BaAg2HfSe2S2 (C2) by rev-vdW-DF2 => alloy formation enthalpy from the I222 parent compounds BaAg$_2$HfSe$_4$ and BaAg$_2$HfS$_4$ 3.438 meV per atom